Computed values

formula	space group	case	functional	IP [eV]
AgPdZr2F11	C2/m, #12	(11-1) surface plane, F termination above F and Zr, from the bulk band edges	HSE06	7.84
strontium zinc tantalate (Sr3ZnTa2O9)	P-3m1, #164	(10-11) surface plane, half a plane of ZnO2 termination above SrO, from the bulk band edges	r2SCAN	5.88